compound & space group & functional & result & experimental value \\
\hline
Ir3Fe & Pm-3m & r2SCAN meta-GGA & volumetric mass density 19.05 g/cm^3; signed distance to the hull of all other phases (positive above) 31 meV atom⁻¹; cohesion energy 6.59 eV atom⁻¹; density of states at the Fermi energy 0.93 per eV per atom & density 19.3 g/cm³ (chengdeite, X-ray density) \\
Ga6Co5Fe & Immm & r2SCAN meta-GGA & volumetric mass density 9.05 g/cm^3; signed distance to the hull of all other phases (positive above) 73 meV atom⁻¹; cohesion energy 3.92 eV atom⁻¹; density of states at the Fermi energy 0.30 per eV per atom & - \\
popovite (Cu5O10As2) & - & r2SCAN+U+rVV10 & volumetric mass density 5.42 g/cm^3; signed distance to the hull of all other phases (positive above) 12 meV atom⁻¹ & - \\
A-site-ordered perovskite Ru4Cu3NaO12 & - & r2SCAN meta-GGA & volumetric mass density 6.69 g/cm^3; signed distance to the hull of all other phases (positive above) -6 meV atom⁻¹; cohesion energy 4.73 eV atom⁻¹; density of states at the Fermi energy 0.25 per eV per atom & - \\
zinc-blende cadmium monosulfide & - & r2SCAN meta-GGA & volumetric mass density 4.72 g/cm^3; signed distance to the hull of all other phases (positive above) -413 meV atom⁻¹ & density 4.82 g/cm³ (cubic) \\
ScSeS & Pnma & r2SCAN+rVV10 & volumetric mass density 3.71 g/cm^3; signed distance to the hull of all other phases (positive above) 138 meV atom⁻¹; cohesion energy 4.96 eV atom⁻¹ & - \\
B20 nickel monosilicide & P2_13 & r2SCAN meta-GGA & volumetric mass density 6.48 g/cm^3; signed distance to the hull of all other phases (positive above) 108 meV atom⁻¹; cohesion energy 5.03 eV atom⁻¹; density of states at the Fermi energy 0.30 per eV per atom & NiSi (B31 (MnP type), Pnma): density 5.86 g/cm³ \\
LiGeF5 & C2/c & r2SCAN meta-GGA & volumetric mass density 3.39 g/cm^3; signed distance to the hull of all other phases (positive above) -6 meV atom⁻¹; cohesion energy 4.23 eV atom⁻¹ & - \\